First-principles data

compound & symmetry & system & method & remark & result \\
\hline
Cl3H4NPb & R3 & sheared by +3.38% between the [1-100] and [0001] axes & CHGNet 0.3.0+D3(BJ) (machine-learned potential) & - & ΔE vs. the undeformed cell 0.337 meV per atom; shear stress τ 0.132 GPa \\
Ta2O5 & C2/m & +1% biaxial strain in the (100) plane & PBEsol & - & ΔE vs. the undeformed cell 1.510 meV per atom; mean in-plane stress σ∥ (positive = tensile) 1.342 GPa \\
KLiO & Cmce & sheared by +2.25% between the [100] and [010] axes & PBEsol & doubtful: the cell may not be fully relaxed & ΔE vs. the undeformed cell 0.031 meV per atom; shear stress τ 0.096 GPa \\
orthorhombic yttrium indate & - & (010) biaxial strain, ε = -1.6% & r²SCAN+D3(BJ) & - & ΔE vs. the undeformed cell 5.475 meV per atom; mean in-plane stress σ∥ (positive = tensile) -4.300 GPa \\
SnGe3Si6 & I-4m2 & -2% uniaxial strain along [110] & LDA & - & ΔE vs. the undeformed cell 2.967 meV per atom; axial stress under uniaxial loading (tensile positive) -2.188 GPa \\
Ga2Se2S & Cm & -3% biaxial strain in the (100) plane & r²SCAN+D3(BJ)-ATM & - & ΔE vs. the undeformed cell 20.36 meV per atom; mean in-plane stress σ∥ (positive = tensile) -4.996 GPa \\
α-cristobalite SiO2 & P41212 & +2% biaxial strain in the (110) plane, other dimensions held & PBEsol & - & ΔE vs. the undeformed cell 1.507 meV per atom; mean in-plane stress σ∥ (positive = tensile) 0.801 GPa \\
stannite-type Cu2HgSiTe4 & - & +1.6% axial strain along [100] at fixed cross-section & PBEsol & - & ΔE vs. the undeformed cell 1.623 meV per atom; axial stress under uniaxial loading (tensile positive) 1.166 GPa \\